Calculated properties

[PBEsol (partly with r2SCAN force constants) + T-matrix and Boltzmann transport] 4H-SiC (P6_3mc, #186), Ni at the Si position (NiSi), 4H polytype, hexagonal (h) Si site, charge -2, 2 unpaired electrons, no free-carrier scattering, 1e20 defects/cm³ (remark: the same calculation in r2SCAN missed its lab check on dopants that give free carriers; leaves out scattering by the defect's spin or reorientation; from a small supercell, whose images affect the defect strongly; the force constants are rough; sensitive to a small gap between the defect's levels): average phonon-defect relaxation rate 1/τ at 2 THz, mass mismatch only = 0.11 ns⁻¹, average phonon-defect relaxation rate 1/τ at 3 THz, mass mismatch only = 0.65 ns⁻¹, average phonon-defect relaxation rate 1/τ at 4 THz, mass mismatch only = 2.8 ns⁻¹, average phonon-defect relaxation rate 1/τ at 6 THz, mass mismatch only = 40 ns⁻¹, average phonon-defect relaxation rate 1/τ at 8 THz, mass mismatch only = 90 ns⁻¹, average phonon-defect relaxation rate 1/τ at 12 THz, mass mismatch only = 43 ns⁻¹
[DFT-r2SCAN] beta-Si3N4 (P6_3/m, #176), Fe at the Si position (FeSi), in its lowest form at each charge (remark: the supercell may bias an open shell's anisotropy; not checked against measurements): lowest principal value of the force dipole tensor at defect charge q = -2, Fermi level at the top of the valence band (positive when it dilates the crystal) = 11.6 eV, intermediate principal value of the force dipole tensor (elastic dipole, positive for dilation of the crystal) in the -2 charge state, EF at the valence band top = 17.1 eV, largest eigenvalue of the defect force-dipole tensor at charge -2, with the Fermi level at the valence band edge (positive when the defect expands the lattice) = 20.2 eV
[ωB97M-V/SMD//B3LYP-D4] NH2O⁻-mediated scission of the Si–Sb bond in SiH2(OH)–SbH2 in water (Si:Sb cluster model), 3 further explicit waters, etchant at 1 mol/L, associative path (remark: this method missed its lab check): relative Gibbs energy of the post-reaction complex (25 °C, separated reactants as zero) = -84.2 kJ/mol
[LAK on r2SCAN geometries] amorphous In-Zn oxide (In:Zn = 5:1), O atom (bonded to 2 In and 2 Zn at 2.03 to 2.25 Å) (the lower in coupling of 2 such), defect-free, quenched sample 5 (remark: such values missed their lab check; a learned potential made the glass): ¹⁷O quadrupolar coupling constant C_Q = 2.07 MHz
[DFT-r2SCAN] amorphous indium gallium zinc oxide with an atomic ratio of In:Ga:Zn = 3:1:1, In atom (bonded to 5 O; 3.35 Å from the defect) at interstitial H (charge -1; as H on metal; nearest metals Zn at 1.6 Å, Ga at 1.8 Å, In at 3.1 Å, In at 3.3 Å and In at 3.3 Å) (remark: not checked against measurements; a learned potential made the glass; usually not the lowest form at this charge; without the cell's charged background, about 0.2 eV higher per unit of positive charge; with the core hole its sign may differ): ΔEB(In 1s, initial state) with respect to the pristine-film In average = -0.14 eV, In 1s binding energy shift in the initial-state approximation, relative to the same atom without the defect = -0.11 eV
[DFT-HSE06] monoclinic HfO2 (P2_1/c, #14), Sc at the Hf position next to N at the O position (ScHf–NO), in its lowest form at each charge (remark: the pair may not be bound; the supercell may bias an open shell's anisotropy; its two charges lie on unlike sites or axes; not checked against measurements): ε(+1/-2) − E_VBM at ΔV/V = -1.5% (hydrostatic) = 2.163 eV, ε(+1/-2) − E_VBM at ΔV/V = +1.5% (hydrostatic) = 2.131 eV, (+1/-2) charge transition level above the VBM at -2% biaxial strain in the (001) plane = 2.234 eV, (+1/-2) charge transition level above the VBM at +2% biaxial strain in the (001) plane = 2.114 eV, thermodynamic transition level ε(+1/-2) relative to the valence band maximum, uniaxial stress along [100] giving -1% strain = 2.169 eV, thermodynamic transition level ε(+1/-2) relative to the valence band maximum, uniaxial stress along [100] giving +1% strain = 2.116 eV
[r2SCAN+rVV10] amorphous phase of MgSiO3, one Kr atom, at one cell's bottleneck, in a ring of 3 Mg, 6 Si and 9 O atoms, centred 1.11 Å from the nearest atom of the undisturbed glass, closest contact Kr to O 2.61 Å (remark: a learned potential made the glass; bonds of the glass change; a lower path may be missing): hopping distance for the barrier crossing = 1.5 Å, maximum displacement of any glass atom between the initial and final states of the hop = 2.6 Å, ETS − E(shallower site) for that single hop at coarser settings = 0.48 eV, single-jump Ea from the more stable side (coarser settings) = 1.34 eV
[HSE06+rVV10 on r2SCAN+rVV10 geometries] single Cd atom on free-standing monolayer 1H-MoSe2 with one Se of the top layer substituted by O (remark: not checked against measurements): crossing barrier from the upper face to the lower face, with the landed adatom as initial state = 4.45 eV, penetration barrier from below, relative to the landing site = 4.22 eV
[HSE06-D3(BJ)//r2SCAN+rVV10] bare hex-La2O3(0001), etch step *La + *OH + HF(g) → *La-F + H2O(g) (HF turning OH into H2O; once the site has reacted with 1 HF), 1.20 nm² cell (remark: not checked against measurements): ΔE_rxn with reactants and products at infinite separation = -0.67 eV
[DFT-HSE06] an O vacancy near the interface of SiO2 on Si0.5Ge0.5(001) strained to Si, 2.0 Å into the amorphous SiO2 from interface 1, total charge 0, reaction: Si-Si + H2 → Si-H + H-Si (remark: one path at one site in one model; may include a change elsewhere in the stack; not checked against measurements): forward activation energy = 1.84 eV, reverse reaction barrier = 2.46 eV, energy of reaction (final minus initial state) = -0.62 eV
[PBEsol on HSE06 geometries] wurtzite GaN (P6_3mc, #186), Be at the Ga position next to B at the Ga position (BeGa–BGa), charge 0, spin 1/2, about Cs symmetry, nucleus: Ga with 4 N at 1.94 to 1.98 Å, 4.02 Å from the atom with the most spin, mean of 2 alike (remark: the isotropic part lacks core polarization): gallium-69 contact hyperfine constant = 3.63 MHz, b(⁶⁹Ga) (axial hf term, A∥ = a + 2b) = 3.25 MHz
[DFT-PBEsol] N diffusion along the symmetric tilt grain boundary of hcp Ti with boundary plane (10-11) and tilt axis [1-210] (remark: the same calculation in r2SCAN missed its lab check): N interstitial migration barrier along [1-210] = 2.06 eV, N interstitial migration barrier along [10-1-2] = 2.36 eV
[r2SCAN+rVV10] initially bare Au(100), after adsorbing 11.9 H per nm², removal of one surface atom as Au(g), 1.34 nm² cell (remark: not checked against measurements; an upper bound): E_removal (easiest site found, any ligands from the surface) = 4.61 eV
[r2SCAN on HSE06 geometries] zinc-blende GaP (F-43m), vacancy of P next to interstitial H, charge -1, spin 1/2, about Cs symmetry, nucleus: P with 4 Ga at 2.35 to 2.39 Å, 2.39 Å from the atom with the most spin, mean of 2 alike: Voronoi atomic spin population ρ = 0.053 electrons
[DFT-HSE06] N vacancy plus H close to the interface between Al2SiO5 and the (0001) face of GaN, 0.8 Å into the GaN from interface 2, the N face, (000-1), of GaN against Al2SiO5 (remark: one site in one model; includes a wider rearrangement of the stack; its depth differs with its charge; not checked against measurements): binding energy with respect to atomic H (positive = exothermic binding), q = 0 → 0 = 3.12 eV, H binding energy relative to the gas-phase atom (positive when bound, electron chemical potential at the GaN CBM) = 2.85 eV
[LAK on r2SCAN geometries] non-crystalline In-Zn oxide of metal composition In:Zn = 1:2, O atom (bonded to 4 Zn; 3.27 Å from the defect) at interstitial H (charge -1; as a hydroxyl; nearest metals Zn at 2.4 Å, In at 2.5 Å, Zn at 2.6 Å, In at 2.7 Å and Zn at 2.7 Å) (remark: such values missed their lab check; a learned potential made the glass; it may ionize in a larger cell; metals trap two of the electrons, and in HSE06 such forms are almost never as stable as charge +1; the sign means little, as η is near 1): ¹⁷O quadrupolar coupling constant C_Q = -2.31 MHz
[HISS] interstitial H in amorphous In-Al-Zn oxide (In:Al:Zn = 3:1:2), Fermi level at the conduction band minimum, against ½H2 (remark: a learned potential made the glass; not checked against measurements; some of its traps are shallow in r2SCAN, and may ionise in a larger cell): std. dev. of formation energy over sites, q = -1 = 0.34 eV
[RPBE//rev-vdW-DF2] Rh(acac)3 adsorbed on Rh(100), acac: acetylacetonate (remark: the same calculation in rev-vdW-DF2 missed its lab check): E_ads (negative if bound) = 0.83 eV, reaction energy to form it from solid rhodium and gaseous CH4, H2O and H2 = 20.48 eV
[r2SCAN ΔSCF on r2SCAN+rVV10 geometries] H/Ru(0001) (1 ML, fcc hollow), C atom (in a molecule with no bond to the surface; bonded to H and 2 C; one of 4 alike) of intact adsorbed benzotriazole, coverage 0.99 per nm² (remark: not checked against measurements): initial-state part of the C 1s shift (relative to C bonded to H and 2 C in gaseous benzotriazole, a mean over 4 such atoms, after adding the adsorbate-free surface's work function) = 0.37 eV
[r2SCAN with semicore states] amorphous indium gallium zinc oxide with an atomic ratio of In:Ga:Zn = 1:4:1, O atom (bonded to 2 Ga and 2 Zn at 1.89 to 2.20 Å), defect-free, quenched sample 8 (remark: such values missed their lab check; a learned potential made the glass): ¹⁷O quadrupolar coupling constant C_Q = -1.59 MHz
[ωB97X-D3(BJ)] gaseous PdCl2(cod)⁺, doublet, cation of: dichloro(1,5-cyclooctadiene)palladium: net atomic charge of palladium in the Hirshfeld scheme = 0.71 e, per-atom Cl Hirshfeld charge = -0.08 e, Hirshfeld charge on the 1,5-cyclooctadiene ligand = 0.45 e, Hirshfeld spin population on the Pd atom = -0.01, spin population (Hirshfeld) of each chlorine atom = 0.49, Hirshfeld spin population on the 1,5-cyclooctadiene ligand = 0.03
[HSE06-D3//r2SCAN+rVV10] C2H6 on a-Al2O3 with 7.2 F per nm², coverage 0.90 per nm², intact (remark: not checked against measurements; one small patch, and a learned potential made the glass; the surface is metastable, as it has a lower form): adsorption energy E_ads (negative = exothermic) = -0.37 eV
[optB88-vdW//rev-vdW-DF2] the reaction Ir(C2H4)2(Cp)* → Ir(C2H4)2* + (Cp)* on Ir(111) precovered with 5.6 NH per nm², 1.61 nm² cell (remark: the same calculation in rev-vdW-DF2 missed its lab check on clean surfaces' barriers; the layer rearranges into a lower form than its reference; counts from the reactant's rearranged layer; the search may have missed a lower arrangement of the layer; a lower path, on which other bonds change too, may exist; the saddle is mainly another motion than the bond's breaking): activation barrier relative to the adsorbed reactant = 1.72 eV
[DFT-r2SCAN] Ta2AlC (P6_3/mmc, #194), Rh at the Ta position (RhTa): Rh site moment, m(Rh) = 0 μ_B, Ω_rel = -2.0 Å^3, shortest Rh-C interatomic distance = 2.30 Å, shortest Rh-Al interatomic distance = 2.61 Å
[r2SCAN on HSE06 geometries] rutile SnO2 (P42/mnm), Rh on Sn's site, charge 0, spin 1/2, about D2h symmetry, nucleus: Sn with 6 O at 2.05 to 2.10 Å, 3.7 Å from the atom with the most spin, mean of 4 alike: Voronoi atomic spin population ρ = -0.001 electrons
[TASK] C substituting for O near the a-HfO2/a-In3GaZn2O8 interface, 2.5 Å into the amorphous In3GaZn2O8 from interface 1 (remark: one site in one model; the glass itself may hold the carrier; includes a wider rearrangement of the stack; its depth differs with its charge; the same calculation in HSE06 missed its lab check): trap energy ET − EV for the +6/+4 transition, with respect to the a-In3GaZn2O8 valence band = 1.60 eV, trap energy ET − EV for the +4/+2 transition, with respect to the a-In3GaZn2O8 valence band = 2.00 eV, trap energy ET − EV for the +2/-2 transition, with respect to the a-In3GaZn2O8 valence band = 1.90 eV
[ωB97M-V/SMD//B3LYP-D4 with no outer waters] [Bi(C2H8N2)2(H2O)4]³⁺ dissolved in water, distorted dodecahedral, singlet, ligand bound by 4 amine N; ligand, in any protonation state: ethylenediamine: intrinsic atomic orbital (IAO) charge of the Bi atom = 1.61 e, mean intrinsic atomic orbital charge per ethylenediamine ligand = 0.54 e, average intrinsic atomic orbital (IAO) charge per coordinated water molecule = 0.08 e, IAO partial charge of the most positively charged hydrogen atom = 0.426 e
[TASK] interstitial O atom in the vicinity of the a-Al2O3/a-In3GaZn2O8 interface, 6.2 Å into the amorphous In3GaZn2O8 from interface 2, bonded to 1 In + 2 O at charge +2, bonded to 2 In + 1 Zn at charge -2 (remark: one site in one model; a metastable level in HSE06; the glass itself may hold the carrier; the defect moves or rebonds away from this site; not converged with the cell's size; its depth differs with its charge; the same calculation in HSE06 missed its lab check): trap energy ET − EV for the -1/-2 transition, with respect to the a-In3GaZn2O8 valence band = 0.51 eV
[DFT-r2SCAN] non-crystalline Ga-Zn oxide of metal composition Ga:Zn = 2:1, O atom (bonded to 3 Ga; 3.94 Å from the defect) at interstitial H (charge -1; as a hydroxyl; nearest metals Zn at 2.3 Å, Ga at 2.5 Å, Ga at 3.1 Å, Zn at 3.4 Å and Ga at 3.4 Å) (remark: such values missed their lab check; a learned potential made the glass; metals trap two of the electrons): ¹⁷O quadrupolar coupling constant C_Q = 3.79 MHz, asymmetry ηQ of the quadrupole coupling tensor = 0.54
[harmonic transition-state theory on optB88-vdW//rev-vdW-DF2] SiH3CH3(ads) → CH3(ads) + SiH3(ads) on NbSi2(10-12) (Si termination, F precoverage 16.3 nm⁻²), 1.53 nm² cell (remark: the same calculation in rev-vdW-DF2 missed its lab check on clean surfaces' barriers; the surface itself rearranges; the layer rearranges into a higher form than its reference, and a lower one may exist; the layer has a lower arrangement that the search missed; may include a further rebuilding of the surface; a lower path, on which other bonds change too, may exist): log10 of the reverse rate constant in s⁻¹ at 300 °C, per site at unit coverages = -22.8
[RPBE//r2SCAN+rVV10] unpassivated monoclinic WO3(001) surface, reaction N2H4 → NHNH2* + H* (dissociative adsorption), 1.08 nm² cell (remark: not checked against measurements): E_ads of the unreacted molecule (negative = bound) = -0.60 eV
[PW6B95-D3(BJ)//ωB97X-D3(BJ)] product complex of the gas-phase ligand exchange Sc(N(CH3)2)3 + Zn(C2H5)2 → Sc(N(CH3)2)2(C2H5) + Zn(N(CH3)2)(C2H5), singlet (remark: not checked against measurements): relative enthalpy ΔH at 298 K (isolated reactants taken as zero) = -118.2 kJ/mol